## Hf2 Te6 Ti1, free-standing 2D crystal
PBEsol results
remark: doubtful
mean density of states in a window of roughly ±0.4 eV centred on EF: 0.353 states/eV per atom

## Cu1 Sc3 Si2 Zn3(10-10) slab (space group P-62m), 22.1 Å slab
r2SCAN+D3(BJ) results
surface energy per unit area: 2.05 J/m^2

## YAg7Al5 (space group C2)
TM results
mean density of states in a window of roughly ±0.4 eV centred on EF: 0.297 states/eV per atom

## Al1 Ga1 Rh1 Ru1 Ta2 (space group Amm2)
HISS results
mean density of states in a window of roughly ±0.4 eV centred on EF: 0.306 states/eV per atom
excess enthalpy over a mechanical mixture of P-6m2 Ta2Rh2GaAl and P-6m2 Ta2Ru2GaAl: -19.98 meV atom⁻¹

## Ir3 La8 Se1 Te4 (space group R-3m), neutral La-on-Ir antisite (La(Ir)), supercell size: 32 atoms
PBEsol results
mean density of states in a window of roughly ±0.4 eV centred on EF: 0.766 states/eV per atom

## Al1 Au2 Zr1(110) slab (space group Fm-3m), 7.0 Å slab
HSEsol results
calculated band gap Eg: 0.00 eV

## La3 Ni8 Y1 (space group Cm), neutral Ni vacancy defect (Vac(Ni)) (site 1 of 4), supercell size: 36 atoms
r2SCAN results
mean density of states in a window of roughly ±0.4 eV centred on EF: 0.668 states/eV per atom

## Au1 Hf2 Pd2(110) slab (space group Cmcm), 9.3 Å slab
optB88-vdW results
electron work function: 3.61 eV

## Ga2AlN2P (space group Imm2), (100) surface, 6.8 Å film
GAM results
VBM depth below vacuum: 5.42 eV

## Ba1 H1 Mg1 P1 (space group P3m1)
r2SCAN results
mean atomic volume: 21.3 A^3/atom

## Cu2 Pd5 Ti1 (space group I4/mmm)
r2SCAN results
enthalpy of formation: -0.41 eV/atom

## Hf1 N1 Sc1 (space group P3m1), neutral Sc vacancy defect (Vac(Sc)), supercell size: 27 atoms
r2SCAN+SOC results
mean density of states in a window of roughly ±0.4 eV centred on EF: 0.660 states/eV per atom

## CoSn2, (100) film, about 13 Å thick, with Zr for the outermost Sn
r2SCAN results
electron work function: 3.03 eV

## Cu2 Ni1 Pd1(10-10) slab (space group R-3m), 5.2 Å slab
WC results
remark: doubtful: it includes the strain energy of another functional's geometry
surface energy per unit area: 2.28 J/m^2

## Ge2 La1 Mn1 Nb1(100) slab (space group I-4m2), 4.0 Å slab
BEEF-vdW results
electron work function: 3.84 eV

## Pd1 Si2 Y3 Zn3(10-10) slab (space group P-62m), 5.9 Å slab
HSE06 results
electron work function: 3.08 eV

## As4 Ca2 Nb1 Ni3 (space group C222), Ca-site La (La(Ca)), on 1 of 6 sublattice sites
r2SCAN+SOC results
remark: doubtful: it includes the strain energy of another functional's geometry
energy of substitution: -0.71 eV

## CrPt2Ni (space group P4/mmm)
optB86b-vdW results
mean density of states in a window of roughly ±0.4 eV centred on EF: 1.210 states/eV per atom
spin polarization near the Fermi level: 63.84 %
largest on-site spin moment: 2.636 μ_B

## cinnabar (mercury sulfide) (space group P3221)
r2SCAN+D3(BJ) results
calculated widest gap in the density of states around EF: 1.681 eV
calculated E_LUMO − E_HOMO: 1.681 eV
measured: band gap 2.1 eV (red form)

## silver aluminate(110) slab (space group I-42d), 8.7 Å slab
r2SCAN+D3(BJ) results
CBM depth below vacuum: 4.53 eV

## InSbS (space group C2/m), sheet, 2 layers
HSEsol results
CBM depth below vacuum: 3.64 eV

## C15 TiCo2 (space group Fd-3m), Ti-site Na (Na(Ti)), on 1 of 8 sublattice sites
WC results
mean density of states in a window of roughly ±0.4 eV centred on EF: 1.367 states/eV per atom

## Ge1 Hf1 Nb3 Si2 V2 (space group Amm2)
SevenNet-l3i5 (machine-learned potential) results
incompressibility: 157 GPa

## Ga1 Hg1 Sb1 Te1 (space group R3m), Te-site Se (Se(Te)), 25% Se substitution
HISS results
calculated widest gap in the density of states around EF: 0.597 eV
calculated E_LUMO − E_HOMO: 0.597 eV

## Se4 Ta1(110) slab (space group P4/mcc), 12.5 Å slab
r2SCAN results
mean density of states in a window of roughly ±0.2 eV centred on EF: 0.216 states/eV per atom

## Ag3 Mg4 Sn1(11-20) slab (space group R-3m), 9.5 Å slab
r2SCAN results
remark: doubtful
mean density of states in a window of roughly ±0.2 eV centred on EF: 0.326 states/eV per atom

## Ag3 Br2 Cl2 (space group P-1)
HSE06 results
mean density of states in a window of roughly ±0.4 eV centred on EF: 0.251 states/eV per atom

## Ba1 Cu4 P2 (space group C2/m), P-site Se (Se(P)), on 1 of 10 sublattice sites
r2SCAN-L results
mean density of states in a window of roughly ±0.4 eV centred on EF: 0.327 states/eV per atom

## tetratantalum hafnium pentacarbide(100) slab (space group I4/m), 10.6 Å slab
r2SCAN results
calculated band gap Eg: 0.00 eV

## Ba4 Bi1 O1 Sb1(100) slab (space group I4mm), 5.2 Å slab
HSE06 results
CBM depth below vacuum: 1.38 eV

## MgLa2HfO6 (space group P21/c)
HSE06 results
enthalpy of formation: -3.46 eV/atom

## Bi1 Ga1 Sr1 (space group Pnma)
PBEsol results
remark: without LO-TO splitting
top zone-centre optical mode: 187 1/cm